Simulation summary

When randomly placed Re atoms on Ta sites in Ta in Im-3m (3.0 per 100 lattice sites) is calculated with DFT (PBEsol), the g(EF), electronic density of states per atom at the Fermi level is 1.2 states/(eV atom).
When a free-standing 4.91 nm thick (110) film of Mo in Im-3m (22 atomic layers) is calculated with PBEsol + non-self-consistent spin-orbit coupling on rescaled r2SCAN geometries, the g(EF), electronic density of states per atom at the Fermi level is 0.640 states/(eV atom).
When a free-standing (110) nanofilm (thickness 1.14 nm) of WSi2 in I4/mmm (5 atomic planes, ordered array of 5.6 H adatoms per nm² on the upper surface) is calculated with RPBE on rescaled r2SCAN geometries, the density of states at the Fermi energy per conductor atom is 0.450 states/(eV atom).
When a free-standing (110) nanofilm (thickness 1.12 nm) of W in Im-3m (5 atomic planes, ordered array of 7 H adatoms per nm² on the upper surface) is calculated with DFT (r2SCAN), the density of states at the Fermi energy per conductor atom is 0.679 states/(eV atom).